Simulation summary

| Compound | Space group | Method | Result |
|---|---|---|---|
| orthorhombic Pt3Ge2 | Cmcm | r²SCAN | least Grüneisen parameter of a zone-centre line above 50 cm⁻¹ 1.57; highest zone-centre line's Grüneisen parameter 1.71; highest zone-centre line's slope with pressure 2.22 cm⁻¹ per GPa; highest vibration at Γ, without the longitudinal shift 235 cm⁻¹; highest Raman-active line's slope with pressure 2.22 cm⁻¹ per GPa; bulk modulus under hydrostatic pressure 181 GPa |
| tetragonal GaGe2Sb | I-42d | r2SCAN+rVV10 | least Grüneisen parameter of a zone-centre line above 50 cm⁻¹ -1.84; highest zone-centre line's Grüneisen parameter 1.47; highest Raman-active line's slope with pressure 6.90 cm⁻¹ per GPa; highest zone-centre line's slope with pressure 6.90 cm⁻¹ per GPa; highest vibration at Γ, without the longitudinal shift 280 cm⁻¹; bulk modulus under hydrostatic pressure 60 GPa |